{"formula": "monoclinic Na2H2Te", "sg": "C2/c, No. 15", "xc": "HSE06", "mean distance between the sodium site and the 18 closest atoms [Å]": 3.370}